When dissakisite-(La) (CaLaMgAl₂Si₃O₁₂(OH)) is calculated with DFT (r2SCAN), the root-mean-square displacement of hydrogen atoms along a at 298 K is 0.141 Å, the b-axis RMS displacement of H at 298 K is 0.136 Å, the √⟨u_c²⟩ of H at 298 K is 0.103 Å, the root-mean-square displacement of silicon atoms along a at 298 K is 0.058 Å, the b-axis RMS displacement of Si at 298 K is 0.059 Å and the √⟨u_c²⟩ of Si at 298 K is 0.059 Å.
When ordered AlSb₀.₅P₀.₅ (I4̄2d, tetragonal) is calculated with r2SCAN+rVV10, the √⟨u_c²⟩ of Al at 298 K is 0.094 Å, the Al RMS displacement ⊥ c at 298 K is 0.094 Å, the √⟨u_c²⟩ of Sb at 298 K is 0.091 Å, the Sb RMS displacement ⊥ c at 298 K is 0.088 Å, the √⟨u_c²⟩ of P at 298 K is 0.085 Å and the P RMS displacement ⊥ c at 298 K is 0.088 Å.
When La3UO6Cl3 (P63/m) is calculated with DFT (r2SCAN), the √⟨u_c²⟩ of La at 298 K is 0.079 Å, the La RMS displacement ⊥ c at 298 K is 0.083 Å, the √⟨u_c²⟩ of U at 298 K is 0.056 Å, the U RMS displacement ⊥ c at 298 K is 0.075 Å, the √⟨u_c²⟩ of O at 298 K is 0.085 Å and the O RMS displacement ⊥ c at 298 K is 0.094 Å.
When kesterite CZTSe (I4̄, tetragonal) is calculated with DFT (r2SCAN), the √⟨u_c²⟩ of Se at 298 K is 0.101 Å and the Se RMS displacement ⊥ c at 298 K is 0.101 Å.